Calculated properties

According to DFT-PBEsol, hexagonal intermetallic Zr3Rh2PdAl3 [P-62m] has an incompressibility of 156 GPa.
According to SevenNet-l3i5 (machine-learned potential), monoclinic AlGaB2Sb3As [Pm] has an incompressibility of 60 GPa.
According to DFT-PBEsol, rhombohedral yttrium gold telluride (YAuTe2) [R-3m] has an incompressibility of 38 GPa.
At the PET-MAD-S 1.6 (machine-learned potential) level, orthorhombic sodium titanium oxide (Na2TiO3) [Imm2] shows an incompressibility of 67 GPa.
At the EAM (force field) level, monoclinic intermetallic Co3Ag2Cu [C2/m] shows an incompressibility of 144 GPa.
According to PET-MAD-S 1.6 (machine-learned potential), orthorhombic Hf2SiGe [Pmn2_1] has an incompressibility of 136 GPa.
At the DFT-PBEsol level, TaSi2CGe2 [Imm2] shows an incompressibility of 111 GPa.
At the PET-MAD-S 1.6 (machine-learned potential) level, orthorhombic Y3Ag2AuCu3In3 [Imm2] shows an incompressibility of 77 GPa.
At the PET-OMAD-S (machine-learned potential) level, trigonal Zn3Mg3Se5Te [P3m1] shows an incompressibility of 50 GPa.
At the DFT-PBEsol level, trigonal nickel zinc germanide (Ni2Zn2Ge) [P-3m1] shows an incompressibility of 141 GPa.
At the DFT-HSE06 level, CaCu4Sn [F-43m] shows an incompressibility of 85 GPa.
According to SevenNet-0 (machine-learned potential), rhombohedral intermetallic ScIr2Ga4 [R-3m] has an incompressibility of 140 GPa.
At the DFT-PBEsol level, Ti2IrNiCu2Al2 [P-4m2] shows an incompressibility of 179 GPa.
According to DFT-PBEsol, Cs5F4Cl [C2/m] has an incompressibility of 19 GPa.
According to DFT-PBEsol, monoclinic yttrium scandium nitride (Y5ScN4) [C2/m] has an incompressibility of 105 GPa.
According to DFT-PBEsol, Cs2ScInI4Br2 [P-1] has an incompressibility of 15 GPa.